Compound  System  Method  Remark  Result
Si3H8* dissociation to SiH3SiH2SiH2* + H* on the Ru/Si termination of CsCl-type RuSi(110), Cl-precovered at 7.2 nm⁻²  surface cell area 0.97 nm²  r2SCAN+rVV10//rev-vdW-DF2  the same calculation in rev-vdW-DF2 missed its lab check on clean surfaces' barriers; the barrier may be too high, as the path starts above the reactants' lowest state; the saddle has no imaginary mode on a rigid slab; the surface itself rearranges; the layer rearranges into a higher form than its reference, and a lower one may exist; any barrier to entering the layer is left out; the saddle is mainly another motion than the bond's breaking  transition-state level on the energy profile, with the gas-phase reactant as zero -1.06 eV
OH-terminated amorphous Al2O3 (7.2 OH nm⁻²)  Zr atom (bonded to 4 N, and to O of the surface) of intact adsorbed Zr(NMe2)4, coverage = 0.45/nm2  r2SCAN+rVV10  one small patch, and a learned potential made the glass; the surface is metastable, as it has a lower form; at best metastable, as a reacted form is lower  Zr-N bond length (min) 2.04 Å; longest Zr–N bond 2.32 Å; interatomic distance of the Zr-O bond (adsorbate to substrate) 2.55 Å; height above the topmost non-hydrogen atom of the adsorbate-free surface 1.2 Å